Computed values

Yb₂Ni₂₁B₆ (Fm3̄m)
functional: r2SCAN meta-GGA
magnetic moment: 0.09 μ_B/atom